DFT results

formula	system	method	d(Sn–Sn) at the TS (bond formed) [Å]	TS distance between the H and Ge atoms that become bonded [Å]	R(Sn-H) in the transition-state geometry, bond broken [Å]	minimum possible magnitude of the imaginary frequency at the saddle point [cm^-1]
adsorbate-free Ge(001)-(2×1)	reaction SnH4(g) → SnH3* + H* (dissociative adsorption; SnH3 goes to the Sn atom and H to the Ge atom) at the two atoms of one dimer (bare Ge and bare Sn), 2.56 nm² cell	r²SCAN+rVV10	3.52	1.62	2.15	129